[PET-MAD-S 1.6 (machine-learned potential)] InGaS2 in P4/mmm: C44 = 24.10 GPa
[PET-OMat-S (machine-learned potential)] Hg6SSe2Te3 in P3m1: C44 = 11.77 GPa, isotropic Poisson ratio (VRH) = 0.336, speed of sound (longitudinal, polycrystalline) = 2.709 km/s, polycrystalline shear wave velocity = 1.345 km/s, θ_D^el = 139.9 K